| Formula | Symmetry | Method | Shear modulus of elasticity [GPa] | Elastic modulus [GPa] | Poisson's ratio ν | Density ρ [g cm⁻³] | Bulk modulus (K) [GPa] | A^U |
|---|---|---|---|---|---|---|---|---|
| RbZn2(SeO3)2(OH) | No. 2 | r2SCAN | 12.1 | 30.8 | 0.28 | 4.10 | 21.5 | 1.4 |
| Fe2VAl | No. 225 | r2SCAN | 164 | 400 | 0.22 | 6.96 | 239 | 0.00 |
| Y6SnSi2Te3 | C2/m | r2SCAN+rVV10 | 39.2 | 97.5 | 0.24 | 5.37 | 62.9 | 0.94 |
| Sc2SnTe4 | No. 12 | r2SCAN+rVV10 | 21.1 | 53.7 | 0.27 | 5.37 | 39.2 | 0.11 |